Li2MgSnS4 [Pmn2_1, No. 31] / G0W0 from r2SCAN (with r2SCAN's spin-orbit coupling added) / calculated E_g^dir (G0W0+SOC) 4.31 eV / calculated difference between the direct and fundamental band gaps (G0W0+SOC) 0.00 eV
beta-GaSe [P6_3/mmc, No. 194] / r2SCAN+rVV10 / net spin moment 0.0 μ_B/atom
Sc5SiTe4 [R-3m, No. 166] / PBEsol / heat of formation -1.1 eV atom⁻¹
LaNi2B2 [C2/c, No. 15] / r2SCAN, for its lowest face / specific surface energy 1.38 J m⁻² / work function 2.17 eV
Hf6C5 [C2/m, No. 12] / RPBE / O adsorption energy (RPBE) -2.899 eV
ordered W0.75Mo0.25S2 [P-6m2, No. 187] / r2SCAN / volume 19 Å³/atom
Cu2PS4 [I-42m, No. 121], (301)-oriented surface / r2SCAN / work function Φ 5.9 eV
Nb2GeN [P6_3/mmc, No. 194], (10-10)-oriented surface / r2SCAN / surface energy σ 1.5 J m⁻²
Sc3TaRu4 [I4/mmm, No. 139], (116)-oriented surface / r2SCAN / work function Φ 3.9 eV
PrThCo4 [Pmmm, No. 47] / r2SCAN / crystallographic density D_x 8.88 g cm⁻³ / energy relative to competing phases 34 meV atom⁻¹ / density of states at the Fermi level 0.66 per eV per atom
Na2PdS2 [Cmc2_1, No. 36], neutral sulfur vacancy (V_{S}) / r2SCAN / M_tot(with vacancy) − M_tot(pristine) 0.00 Bohr magnetons
SrIn3 [P6_3/mmc, No. 194] / r2SCAN+rVV10 / crystallographic density D_x 6.38 g cm⁻³ / energy relative to competing phases 52 meV atom⁻¹ / E_coh per atom 2.91 eV atom⁻¹ / density of states at the Fermi level 0.55 per eV per atom
ordered Zr0.5Ti1.5Ge [I4mm, No. 107] / r2SCAN / heat of formation -0.7 eV atom⁻¹
La3N2 [P-3m1] / r2SCAN+D4 / bulk modulus K 61 GPa
Ir2GaSn2 [P6_3/mmc, No. 194] / r2SCAN / heat of formation -0.2 eV atom⁻¹
BiZrO4 [P-1, No. 2], (01-1)-oriented surface / band alignment in G0W0 (on r2SCAN's bands) (remark: about 0.4 eV less on a face of like energy) / E_vac − E_CBM (G_0W_0) 4.59 eV / OER overpotential χ(O₂) supplied by the G₀W₀ valence band edge at pH 7 1.67 eV
Rh2NbAl [P4/mmm, No. 123] / r2SCAN / net spin moment 0.0 μ_B/atom
Pd7Se4 [P2_12_12, No. 18] / r2SCAN+rVV10 / crystallographic density D_x 9.27 g cm⁻³ / energy relative to competing phases -8 meV atom⁻¹ / E_coh per atom 4.12 eV atom⁻¹ / density of states at the Fermi level 0.44 per eV per atom; vs experiment: density = 9.39 g/cm³ (annealed at 405 C)
ordered SrSe0.5S0.5 [R-3m, No. 166] / r2SCAN+rVV10 / crystallographic density D_x 4.13 g cm⁻³ / energy relative to competing phases 6 meV atom⁻¹ / E_coh per atom 4.85 eV atom⁻¹
defect chalcopyrite ZnGa2S4, (100)-oriented surface / HSE06, as a correction to r2SCAN+rVV10 (remark: about 0.5 eV less on a face of like energy) / HSE06 ionization potential of the most stable surface 7.76 eV / E_vac − E_C (HSE06) 4.08 eV
CuAlSiSe4 [I-4] / a search for surface states (r2SCAN) / calculated band gap narrowing due to unoccupied surface states 0.20 eV / calculated intrusion of filled surface bands into the bulk gap 0.51 eV / calculated part of the energy gap E_g taken up by surface states 0.71 eV
Y2Si3O3N4 [P2_1, No. 4] / HSE06 / calculated VBM–CBM gap 4.6 eV
Li2CuCoO4 [Imma, No. 74] / r2SCAN / max. atomic moment 0.97 Bohr magnetons / magnetisation μ_0M 0.00 T / energy gain of the FM state over the most stable alternative spin configuration -21 meV per magnetic atom
Cu6TiVSe8 [F-43m, No. 216] / r2SCAN / crystallographic density D_x 5.20 g cm⁻³ / energy relative to competing phases -3 meV atom⁻¹ / E_coh per atom 3.92 eV atom⁻¹ / density of states at the Fermi level 0.53 per eV per atom